Formula	Symmetry	System	Functional	Result
Ta2NbV3N6	P-6	ε_biax = +3% in the (0001) plane, all other strains zero	MACE-MPA-0 (machine-learned potential)	E_strain 34.32 meV/atom; ⟨σ_∥⟩ (tension positive) 15.75 GPa
CdHgSSe	P3m1	uniaxially strained by +1.6% along [0001], zero transverse strain	MACE-MPA-0 (machine-learned potential)	E_strain 1.790 meV/atom; uniaxial stress (tension positive) 1.244 GPa
PbSiGe6	Amm2	+1.6% [010] uniaxial strain	GFN1-xTB (tight binding)	E_strain 1.415 meV/atom; uniaxial stress (tension positive) 1.038 GPa
Cd2As3I	C2/c	ε_biax = +4.5% in the (001) plane, all other strains zero	PET-OMat-S (machine-learned potential)	E_strain 25.54 meV/atom; ⟨σ_∥⟩ (tension positive) 2.771 GPa